Calculated properties

Crystal; System; Theory; Remark; Result
a-InGaZnO4 (low density, 4.75 g/cc); O atom (bonded to 1 In and 2 Ga at 1.85 to 2.12 Å), non-defective cell, melt-quench realization 4; LAK on r2SCAN geometries; "such values missed their lab check; a learned potential made the glass"; ¹⁷O quadrupole coupling C_Q (eQV_zz/h) 4.98 MHz
amorphous indium gallium zinc oxide with an atomic ratio of In:Ga:Zn = 3:1:2; "O atom (bonded to 2 In and 2 Zn; 2.71 Å from the defect) at an O vacancy holding one H (charge +1; as H on metal; the missing O was bonded to 2 In, 1 Ga and 1 Zn; nearest metals Zn at 1.8 Å, In at 2.0 Å, In at 2.1 Å, Ga at 2.8 Å and Ga at 3.5 Å)"; HSE06 on r2SCAN geometries; "such values missed their lab check; a learned potential made the glass"; ¹⁷O quadrupole coupling C_Q (eQV_zz/h) 2.00 MHz
amorphous Ga2O3; "O atom (bonded to 3 Ga; 3.87 Å from the defect) at interstitial H (charge +1; as a hydroxyl; nearest metals Ga at 2.4 Å, Ga at 2.5 Å, Ga at 2.7 Å, Ga at 3.1 Å and Ga at 3.3 Å)"; HSE06 on r2SCAN geometries; "such values missed their lab check; a learned potential made the glass; includes a lasting rearrangement of the glass"; ¹⁷O quadrupole coupling C_Q (eQV_zz/h) 4.65 MHz
amorphous indium gallium zinc oxide with an atomic ratio of In:Ga:Zn = 1:3:2; "O atom (bonded to 2 Ga and 1 Zn; 2.78 Å from the defect) at an O vacancy holding one H (charge +1; as H on metal; the missing O was bonded to 1 In and 2 Ga; nearest metals Ga at 1.8 Å, In at 2.1 Å, Ga at 2.8 Å, Ga at 3.2 Å and Ga at 3.2 Å)"; HSE06 on r2SCAN geometries; "such values missed their lab check; a learned potential made the glass"; ¹⁷O quadrupole coupling C_Q (eQV_zz/h) 5.46 MHz
amorphous indium gallium zinc oxide with an atomic ratio of In:Ga:Zn = 5:1:3; "O atom (bonded to 2 In, 1 Ga and 1 Zn; 2.79 Å from the defect) at interstitial H (charge -1; as a hydroxyl; nearest metals Zn at 2.4 Å, Zn at 2.4 Å, In at 2.7 Å, In at 2.7 Å and Ga at 2.7 Å)"; LAK on r2SCAN geometries; "such values missed their lab check; a learned potential made the glass; it may ionize in a larger cell; metals trap two of the electrons, and in HSE06 such forms are almost never as stable as charge +1; the sign means little, as η is near 1"; ¹⁷O quadrupole coupling C_Q (eQV_zz/h) -1.36 MHz
amorphous In2O3 (a-In2O3); "O atom (bonded to 4 In; 3.74 Å from the defect) at interstitial H (charge -1; as a hydroxyl; nearest metals In at 2.6 Å, In at 2.7 Å, In at 3.0 Å, In at 3.1 Å and In at 3.2 Å)"; r2SCAN meta-GGA; "such values missed their lab check; a learned potential made the glass; it may ionize in a larger cell; metals trap two of the electrons, and in HSE06 such forms are almost never as stable as charge +1; includes a lasting rearrangement of the glass"; "¹⁷O quadrupole coupling C_Q (eQV_zz/h) -2.38 MHz; asymmetry parameter η of the electric field gradient tensor 0.58"
amorphous In-Ga-Zn oxide (In:Ga:Zn = 1:1:2); "O atom (bonded to 1 Ga and 2 Zn; 2.77 Å from the defect) at an O vacancy (charge 0; the missing O was bonded to 1 In and 3 Zn; nearest metals In at 1.6 Å, Zn at 1.8 Å, Zn at 2.3 Å, Zn at 2.4 Å and Ga at 3.6 Å)"; LAK on r2SCAN geometries; "such values missed their lab check; a learned potential made the glass"; ¹⁷O quadrupole coupling C_Q (eQV_zz/h) 5.01 MHz